[r2SCAN+rVV10] Bi2Sr4O in I4/mmm: hole effective mass in the heaviest direction = 1.34 m0, energy separation between the highest and second-highest valence bands at the VBM k-point = 0.00 eV, closest approach in energy of the next band to the lowest conduction band in the vicinity of the CBM = 0.31 eV, smallest energy separation to the next band among states near the valence band maximum = 0.00 eV, mean effective mass m* of the heavier charge carrier = 0.41 m0
[r²SCAN] Ga2CaGeO6 in P21/c: hole effective mass in the heaviest direction = 7.09 m0, energy separation between the highest and second-highest valence bands at the VBM k-point = 0.21 eV, closest approach in energy of the next band to the lowest conduction band in the vicinity of the CBM = 2.12 eV, smallest energy separation to the next band among states near the valence band maximum = 0.00 eV, energy separation between the CBM and the opposite-spin conduction band edge = 0.00 eV, energy separation between the VBM and the opposite-spin valence band edge = 0.00 eV
[r2SCAN+rVV10] CdSb2S3Br2 in P-3m1: hole effective mass in the heaviest direction = 37.94 m0, energy separation between the highest and second-highest valence bands at the VBM k-point = 1.11 eV, closest approach in energy of the next band to the lowest conduction band in the vicinity of the CBM = 0.87 eV, smallest energy separation to the next band among states near the valence band maximum = 0.38 eV, mean in-plane effective mass of electrons m_e* = 0.17 m0
[r2SCAN+rVV10] GaGeTe (gallium germanium telluride) in R-3m: hole effective mass in the heaviest direction = 0.76 m0, energy separation between the highest and second-highest valence bands at the VBM k-point = 0.79 eV, closest approach in energy of the next band to the lowest conduction band in the vicinity of the CBM = 0.57 eV, smallest energy separation to the next band among states near the valence band maximum = 0.69 eV, max(m_e*, m_h*) over all directions = 0.76 m0
[a calculation of effective masses (r2SCAN on HSE06+D3's structure, without spin-orbit coupling)] ordered HfNI0.5Br0.5 in Pmm2: hole effective mass in the heaviest direction = 6.19 m0, energy separation between the highest and second-highest valence bands at the VBM k-point = 0.22 eV, closest approach in energy of the next band to the lowest conduction band in the vicinity of the CBM = 1.19 eV, smallest energy separation to the next band among states near the valence band maximum = 0.17 eV
[r²SCAN] zinc-blende beryllium telluride: hole effective mass in the heaviest direction = 0.407 m0, energy separation between the highest and second-highest valence bands at the VBM k-point = 0.00 eV, complexity factor N_v*K* for electrons = 4.7
[r2SCAN+rVV10] MgMnI6 in R3: hole effective mass in the heaviest direction = 1.74 m0, energy separation between the highest and second-highest valence bands at the VBM k-point = 0.05 eV, closest approach in energy of the next band to the lowest conduction band in the vicinity of the CBM = 0.09 eV, smallest energy separation to the next band among states near the valence band maximum = 0.00 eV
[r²SCAN] ZnNaP in P4/nmm: hole effective mass in the heaviest direction = 2.74 m0, energy separation between the highest and second-highest valence bands at the VBM k-point = 0.00 eV, closest approach in energy of the next band to the lowest conduction band in the vicinity of the CBM = 0.46 eV, smallest energy separation to the next band among states near the valence band maximum = 0.00 eV, energy separation between the CBM and the opposite-spin conduction band edge = 0.00 eV, energy separation between the VBM and the opposite-spin valence band edge = 0.00 eV